## monoclinic Pb<sub>2</sub>CdOsO<sub>6</sub> (P2<sub>1</sub>/c)
DFT-r2SCAN results
N_6s(E<sub>F</sub>) of Pb in states/(eV·Pb atom): 0.056
N_6p(E<sub>F</sub>) of Pb in states/(eV·Pb atom): 0.038
N_4d(E<sub>F</sub>) of Cd in states/(eV·Cd atom): 0.006
N_5d(E<sub>F</sub>) of Os in states/(eV·Os atom): 0.69
N_2p(E<sub>F</sub>) of O in states/(eV·O atom): 0.16

## monoclinic Y<sub>5</sub>SbTe<sub>5</sub> (C2/m)
r²SCAN+rVV10 results
mean atoms-in-molecules (AIM) basin volume for Y: 16.7 Å3
mean atoms-in-molecules (AIM) basin volume for Sb: 41.9 Å3
mean atoms-in-molecules (AIM) basin volume for Te: 43.8 Å3